DFT results

BaSr2Hf3O9 (P-3m1, No. 164) by DFT (PBEsol) -> length of lattice vector a 5.818 Å, lattice parameter c 7.121 Å, mass per unit volume 7.892 g/cm³, mean distance to the closest neighbouring atom 2.218 Å
fcc nickel by DFT (PBE) -> length of lattice vector a 3.518 Å, mass per unit volume 8.956 g/cm³, mean distance to the closest neighbouring atom 2.487 Å [experiment: a = 3.524 Å (fcc, 298 K), density = 8906 kg/m³ (293 K, 99.9% pure)]